DFT results

[LDA] Ta6CoC3S6 (C2/m): average DOS within approximately ±0.4 eV of the Fermi level = 0.371 states/eV per atom, spin polarisation near the Fermi level = 2.79 %, maximum local spin moment = 0.648 μB
[HSE06] Nb6V5Ni (Immm): average DOS within approximately ±0.4 eV of the Fermi level = 0.852 states/eV per atom